Calculated properties

Calculations on V_N near the interface of coherently strained Al0.25Ga0.75N on GaN(0001) (1.6 Å into the Al0.25Ga0.75N from interface 2, the N face, (000-1), of GaN against Al0.25Ga0.75N, at a site bonded to 1 Al + 3 Ga) with HISS (remark: one site in one model; a metastable level in HSE06; the same calculation in HSE06 missed its lab check) yield a thermodynamic charge transition level ε(+3/+2) referenced to the GaN valence band maximum of 0.89 eV and a thermodynamic charge transition level ε(+2/+1) referenced to the GaN valence band maximum of 0.83 eV.